transition state of the gas-phase protolysis MoH2Cp2 + HCOOH → MoH(HCOO)Cp2 + H2, along the singlet reaction coordinate by ωB97X-D3(BJ) → magnitude of the imaginary frequency 537 cm-1, Mo-H distance (additional bond between the two reactants) 2.43 Å, Mo-H Mayer bond order (additional bond between the two reactants) 0.16, total Hirshfeld charge on the first reactant's atoms 0.57 e
transition state of the gas-phase oxidative addition MoCp(CO)(NO) + H2 → MoH2Cp(CO)(NO), quintet path, step 1 of 2 by ωB97X-D3(BJ) → magnitude of the imaginary frequency 246 cm-1, total Hirshfeld charge on the first reactant's atoms -0.04 e, net spin population on the first reactant's atoms 3.93
the transition state of the gas-phase ligand exchange GeCl4 + AlH3 → GeHCl3 + AlH2Cl, singlet path by ωB97X-D3(BJ) → magnitude of the imaginary frequency 137 cm-1, total Hirshfeld charge on the first reactant's atoms 0.15 e
transition state of the gas-phase reaction Ru(cyclo[CHCHCHCHN])(EtCp) + Si(NH2)4 → Ru(EtCp)(NH2) + Si(NH2)3(cyclo[NCHCHCHCH]), singlet path, step 1 of 2; second reactant: a molecular model of an amino group; surface modeled: silicon nitride by ωB97X-D3(BJ) → magnitude of the imaginary frequency 142 cm-1, total Hirshfeld charge on the first reactant's atoms -0.02 e